Calculated properties

* YCAt (C2/m): r²SCAN+D4 net magnetization 0.00 μB per atom
* SnAgSc (F4̄3m): SCAN net magnetization 0.00 μB per atom
* Ge3As4 (P-43m): DFT (r2SCAN) net magnetization 0.00 μB per atom
* Sn₂CaO₅ (Cmcm): hybrid DFT (HSE06) net magnetization 0.00 μB per atom
* MnCaNI (Pmmn): DFT (r2SCAN) net magnetization 0.00 μB per atom
* Lu3ZrN4 (Cmmm): DFT (r2SCAN) net magnetization 0.00 μB per atom
* Nb₁₃ZrN (P4/nmm): DFT (r2SCAN) net magnetization 0.00 μB per atom
* VCu₂LiS₄ (P222): DFT (r2SCAN) net magnetization 0.00 μB per atom